Calculated properties

Formula & Space group & Case & Method & Result \\
\hline
B35 FeGe & - & (10-10)-oriented surface, 15.6 Å thick film & LDA & near-Fermi-level density of states (DOS, window half-width ≈ 0.2 eV) 1.010 states/eV per atom; spin polarization around the Fermi energy -47.39 %; max. atomic spin moment m_s 1.273 Bohr magnetons \\
Zr₄Hf₂C₃N₃ & C2/m & (100)-oriented surface, 14.7 Å thick film & GGA-PBE & near-Fermi-level density of states (DOS, window half-width ≈ 0.2 eV) 0.302 states/eV per atom \\
SnAgNi₂ & Fm-3m & (110)-oriented surface, 6.5 Å thick film & GGA-PBEsol & near-Fermi-level density of states (DOS, window half-width ≈ 0.2 eV) 0.643 states/eV per atom \\
ordered NiGe₀.₅Si₀.₅ & Pmn2₁ & (100)-oriented surface, 6.7 Å thick film & GGA-PBEsol & near-Fermi-level density of states (DOS, window half-width ≈ 0.2 eV) 0.422 states/eV per atom \\